compound, symmetry, system, method, remark, result
gas-phase formation of SiHF3 and Al(CH3)2F from SiF4 and AlH(CH3)2 via ligand exchange, -, -, r2SCAN-D4//ωB97X-D3(BJ), not checked against measurements, "transition-state enthalpy at 298 K (relative to the separated reactants, singlet path, step 1 of 2) -21.0 kJ/mol"
"disordered RuO2 layer on Ru(0001), with 3.8 OH per nm² (a model of ruthenium's native oxide)", -, "reaction Hf(NMe2)4 → C8H23HfN4* + H* (by C-H scission; Hf(NMe2)4 = tetrakis(dimethylamido)hafnium) at a full inhibitor layer of acetic acid (bound by AcOH + OH* → C2H3O2* + H2O; 3.8 per nm²), 1.57 nm² cell", r2SCAN+rVV10, one patch of a glass that a learned potential made, reacting H-O distance at the transition state 1.18 Å; reacting C-H distance at the transition state 1.44 Å; reacting C-Ru distance at the transition state 3.05 Å
polar orthorhombic (Pca21) Hf0.5Zr0.5O2 with Sc on 6.25% of the cation sites and compensating vacancies on 1.56% of the O sites, -, "(001) film at -3% biaxial strain, one quasi-random Hf15Zr15Sc2O63 cell, lowest unconstrained path found for polarization reversal in 32 formula units", r2SCAN meta-GGA, not checked against measurements; the path passes a structure below both polar states, switching barrier 25.9 meV per formula unit
a-Al2O3 functionalized with OH at 7.2 groups/nm², -, "surface O atom (bonded to 3 Al, and to Al of the adsorbate; 1.6 Å below the adsorbate-free surface's top heavy atom) beside reacted AlMe3 (split into C2H6Al (on O) and CH3 (on Al)), adsorbed at a surface density of 0.90 × 10¹⁴ per cm²", r2SCAN ΔSCF on r2SCAN+rVV10 geometries, "its lab check passed, but had no case like this; one small patch, and a learned potential made the glass; the surface is metastable, as it has a lower form; other products may be lower", "core-level O 1s binding energy (from the vacuum level of the adsorbate-free surface, calibrated to one measured line) 536.22 eV; core-level O 1s binding-energy shift (relative to the substrate's own line) 0.19 eV; initial-state part of the O 1s shift (relative to the substrate's own line) 0.35 eV; final-state (screening) part of the O 1s shift (relative to the substrate's own line) -0.16 eV"
Al2Ti, Cmmm, "Al on Ti's site paired with one Ti vacancy, with the a axis shorter than b", r2SCAN meta-GGA, this method missed its lab check on diffusion in compounds; uses lower magnetic states in which it wasn't relaxed, "migration barrier (along a) 2.29 eV; activation energy of diffusion, formation plus migration (along a, stoichiometric crystal at 300 °C) 4.74 eV; migration barrier (along c) 3.09 eV; activation energy of diffusion, formation plus migration (along c, stoichiometric crystal at 300 °C) 5.54 eV; migration barrier counted from the lowest metastable state on its path (along c) 2.95 eV"
gaseous Sn(NMe2), -, name: (dimethylamido)tin, ωB97X-D3(BJ), -, Sn-N distance 2.012 Å
amorphous InGaZnO_x (In/Ga/Zn molar ratio 3/1/2), -, "O atom (bonded to 2 In and 2 Zn; 2.81 Å from the defect) at an O vacancy holding two H (charge 0; as two H on metals; the missing O was bonded to 1 In, 1 Ga and 2 Zn; nearest metals Zn at 1.9 Å, Ga at 1.9 Å, Zn at 2.2 Å, In at 2.8 Å and Ga at 3.4 Å)", r2SCAN meta-GGA, not checked against measurements; a learned potential made the glass; with the core hole its sign may differ, initial-state O 1s binding-energy shift (relative to its element's mean in the defect-free film) 0.55 eV; initial-state O 1s binding-energy shift (relative to the same atom without the defect) -0.06 eV
"F-covered Ge(100) at 6.3 F atoms/nm², starting from the clean p(2×2) buckled-dimer surface", -, "reaction 1/2 F2(g) → F(surface), 1.28 nm² slab cell", HSE06//r2SCAN+rVV10, r2SCAN+rVV10 missed its lab check on metals, mean reaction energy (from zero up to this coverage) -3.64 eV; mean reaction energy (from 4.7 per nm² up to this coverage) -3.57 eV
gas-phase DI channel e⁻ + SiFI3 → 2e⁻ + SiFI2⁺ + I, -, -, B2GP-PLYP-D3(BJ)//ωB97X-D3(BJ), not checked against measurements, thermochemical threshold energy at 0 K 10.48 eV
gaseous NbI3⁻, -, "quartet, anion of: niobium triiodide", ωB97X-D3(BJ), -, Hirshfeld charge on the Nb atom 0.13 e; Hirshfeld charge on each I atom -0.38 e; Hirshfeld spin population on the Nb atom 2.68; Hirshfeld spin population on each I atom 0.11
OH on Ir(111) with 7.8 preadsorbed O atoms per nm², -, slab cell with a surface area of 1.03 nm², rev-vdW-DF2, this method missed its lab check on clean surfaces, formation energy (against H2O(g) and H2(g)) 0.61 eV; change in adsorption energy from the clean surface (positive if weaker) 0.41 eV
β-Si3N4(0001) with 6.0 NH2 and 6.0 NH per nm², -, "etch step (*N)2(*NH)SiF + CH2F2(g) → (*N)2SiF2 + *NH(CH2F) (CH2F2 breaking the Si-N back bond (to *NH)), 1.50 nm² cell", HSE06-D3(BJ)//r2SCAN+rVV10, r2SCAN+rVV10 missed its lab check on barriers, activation barrier (from the adsorbed state) 4.24 eV; transition-state energy (relative to the separated reactants) 3.99 eV; overall barrier (largest rise from any state to a later one) 4.24 eV
Sn-alloyed polar Pca2₁ Hf0.5Zr0.5O2 with Sn on 18.8% of cation sites, -, "no applied stress, one quasirandom Hf13Zr13Sn6O64 supercell, single-domain homogeneous reversal by way of the T phase (P4_2/nmc)", DFT (PBEsol), the same calculation in r2SCAN+rVV10 missed its lab check; real films switch at far lower fields, intrinsic coercive field from the path's steepest slope (forward) 15.5 MV/cm; intrinsic coercive field from the path's steepest slope (backward) 12.6 MV/cm
β-Ga2O3 (C2/m) with 4.17% Sc occupancy of the Ga sublattice (N_Sc = 1.6×10²¹ cm⁻³), -, "periodically repeated neutral dopants, site with 6 O neighbors and point symmetry m, r2SCAN lattice constants of the pristine host, no SOC", HSE06 on r2SCAN geometries, not checked against measurements, number of free carriers per dopant in the host's bands 0.00; calculated band gap of the undoped host 4.149 eV; calculated gap between the doped cell's filled and empty bands (at the sampled k-points) 4.303 eV
zinc-blende Si0.5Ge0.5, "F-43m, #216", "B_{Si}–Vac_{Si}, an ordered alloy, charge 0, spin 1/2, about Cs symmetry, nucleus: Ge with 4 Si at 2.40 to 2.41 Å, 4.0 Å from the atom with the most spin, mean of 2 alike", PBEsol on HSE06 geometries, the isotropic part lacks core polarization, isotropic ⁷³Ge hyperfine coupling a -7.74 MHz; axial ⁷³Ge hyperfine coupling b (A∥ = a + 2b) -1.75 MHz
aqueous cleavage of the Si-O bond of Si(CH3)3-OSi(OH)3 (a cluster model of a silylated oxide or low-k film) by HF with H3O⁺, -, "3 extra explicit H2O, [preassociated etchant] = 1 M, direct route, no adduct", LC-ωPBE-D3(BJ)/SMD//B3LYP-D4, this method missed its lab check; the change with temperature is unreliable, "log10 of the Eyring rate per bond in s⁻¹ (80 °C, 1 mol/L of preassociated etchant) -3.2"
ZnF2(110) slab, -, "reaction Zn* + F* + Hhfac(g) → Zn(hfac)* + HF(g) at a top Zn atom (originally bonded to 5 F), 1.65 nm² slab cell", r2SCAN+rVV10, not checked against measurements, reaction energy of the ligand's uptake -0.64 eV
the reaction CO* → C* + O* on Co/Si-terminated CoSi(100), -, -, harmonic transition-state theory on RPBE//rev-vdW-DF2, the surface itself rearranges, "log10 of the backward rate constant in s⁻¹ (300 °C, per site at unit coverages) 4.7"
aqueous reaction of water with the Sc2O3 model cluster Sc(OH)F(H2O)-OSc(OH)2(H2O) that breaks the Sc–O bond, -, "hydrolysis pathway, in pure water, 3 extra water molecules treated explicitly", B3LYP-D4/C-PCM, "this method missed its lab check; the metal has fewer neighbors than in many solids, so may react far more easily than its film; the metal may hold too few waters; ωB97M-V's barriers on metals are below measured ones; forms with a further bridge, which can be much lower, were left out", Gibbs energy rise at 25 °C (between the two points that set ωB97M-V's barrier) 39.9 kJ/mol
gaseous IrOF3⁻, -, "quartet, anion of: trifluorooxoiridium", ωB97X-D3(BJ), a ground state's spin is unsure, zero-point energy 0.236 eV; lowest harmonic wavenumber 129 cm-1; highest harmonic wavenumber 912 cm-1
reaction Ru(CH3NC(CH3)NCH2)(Me-amd)* → Ru(Me-amd)* + CH3NC(CH3)NCH2* on Ru(0001), -, "Me-amd: N,N'-dimethylacetamidinate", optB88-vdW//rev-vdW-DF2, this method puts whole depositions too far uphill, reaction energy (each species adsorbed separately) 0.04 eV
elementary step N2H4* + F* → NH2NH* + HF* on N/Ti-terminated TiN(100), -, -, RPBE//rev-vdW-DF2, "freeing the products takes more than this barrier; only an estimate, as no saddle converged; a reactant or product has no intact minimum", activation barrier from the separately adsorbed reactants 1.27 eV
P4mm BaTiO3(001) slab between two RuO2-terminated SrRuO3(001) electrodes held at the same potential, -, "17-cation-layer film, BaO termination, SrRuO3 (cubic perovskite) strained to the film lattice, abrupt monodomain model", r2SCAN+rVV10, not checked against measurements; sensitive to spin, electric displacement field in the film's middle 20.0 μC/cm²
dissociative electron attachment to gas-phase BeCl2 yielding BeCl⁻ + Cl, -, -, CCSD(T)//ωB97X-D3(BJ), not checked against measurements, thermochemical threshold energy at 0 K 4.35 eV